Computed values

r2SCAN on r2SCAN+rVV10 geometries run on bare Mo(110) slab, surface Mo atom (bonded to H and 10 Mo; level with the adsorbate-free surface's top heavy atom; one of 2 alike) beside reacted AlH3(NMe3) (split into C3H11AlN (on Mo) and H (on Mo)), coverage 0.89 per nm² (remark: other products may be lower) finished: ground-state QTAIM charge of Mo = 0.05 e, final-state partial charge on Mo from Bader analysis, including the charge of the core hole = -0.38 e
harmonic transition-state theory on optB88-vdW//rev-vdW-DF2 run on CH₃* → CH₂* + H* on Si-terminated PtSi(011) (b < a < c) with 15.8 Si nm⁻² preadsorbed, 1.58 nm² cell (remark: the same calculation in rev-vdW-DF2 missed its lab check on clean surfaces' barriers; the surface itself rearranges; the layer rearranges into a lower form than its reference; the barrier may be too high, as the path starts above the reactants' lowest state; the search may have missed a lower arrangement of the layer) finished: log₁₀ of the forward rate constant k_f (s⁻¹) at 200 °C = -10.9, log₁₀ of the forward rate constant k_f (s⁻¹) at 300 °C = -6.8, log₁₀ of the forward rate constant k_f (s⁻¹) at 400 °C = -3.9
r2SCAN-D4//ωB97X-D3(BJ) run on the gas-phase protolysis YCl3 + (CH3)3CNH2 → Y((CH3)3CNH)Cl2 + HCl (remark: the same calculation in ωB97M-V missed its lab check on transition metals' reaction enthalpies) finished: molar reaction enthalpy Δ_rH at T = 298 K = 111.2 kJ/mol
rev-vdW-DF2 run on reaction 2 WOCl4(g) + 6 HI(g) → W(s) + WO2Cl2(g) + 3 I2(g) + 6 HCl(g) (remark: this method missed its lab check, putting depositions too far uphill) finished: ΔE_rxn (electronic) = 1.93 eV, ΔG_rxn (200 °C, each gas at 1 bar) = 0.78 eV, ΔG_rxn (300 °C, each gas at 1 bar) = 0.52 eV, ΔG_rxn (400 °C, each gas at 1 bar) = 0.27 eV
LAK on r2SCAN geometries run on amorphous In-Zn mixed oxide with a molar In-to-Zn ratio of 1:1, O atom (bonded to 4 In; 2.93 Å from the defect) at interstitial H (charge -1; as a hydroxyl; nearest metals In at 2.6 Å, Zn at 2.6 Å, In at 2.6 Å, In at 2.9 Å and Zn at 2.9 Å) (remark: such values missed their lab check; a learned potential made the glass; metals trap two of the electrons, and in HSE06 such forms are almost never as stable as charge +1; includes a lasting rearrangement of the glass) finished: ¹⁷O NMR quadrupolar coupling parameter C_Q = 1.71 MHz
rev-vdW-DF2 run on reaction Ti(CH3NCH2)(N(CH3)2)3* → Ti(N(CH3)2)3* + CH3NCH2* on Si/Ti-terminated C54-TiSi2(131) (axes a < b < c) (remark: this method missed its lab check) finished: transition-state energy relative to the adsorbed reactant = 0.32 eV
r2SCAN+rVV10 run on pristine (0001) facet of β-phase Si₃N₄, Cl atom (in Cl2HSi; bonded to Si) of reacted SiHCl3 (split into Cl2HSi (on N and Si) and Cl (on Si)), coverage 0.67 per nm² (remark: the surface is metastable, as it has a lower form; other products may be lower) finished: internuclear distance of the chlorine-silicon bond = 2.02 angstrom, height z (z = 0 at the top heavy atom of the adsorbate-free surface) = 2.8 angstrom
PBE0-D3(BJ)//ωB97X-D3(BJ) run on gas-phase ligand exchange MoH2Cp2 + Al(N(CH3)2)3 → MoH(N(CH3)2)Cp2 + AlH(N(CH3)2)2 (remark: not checked against measurements; the saddle lies below the separated products) finished: Δ‡H at 298 K (singlet PES, referenced to separated reactants) = 94.8 kJ/mol